## Ca3NBi (space group P6_3/mmc, No. 194)
DFT (r2SCAN) results
min. optical phonon freq. at Γ (imag. as negative): 51.31 cm⁻¹

## Sc3Rh3Fe2CoCd3 (space group Imm2)
DFT-PBEsol results
net magnetization: 0.3 μB per atom

## SrHfN2 (space group P4/nmm)
PBEsol on HSE06 bands with spin–orbit coupling results
isotropically averaged electron mobility μe at 300 K: 75.31 cm2/V·s
μe,ab (300 K): 112.9 cm2/V·s
300 K electron mobility along the crystallographic c-axis: 0.120 cm2/V·s

## In4GaP3Sb2 (space group R3m)
SOGGA results
cell volume per atom: 27 Å^3/atom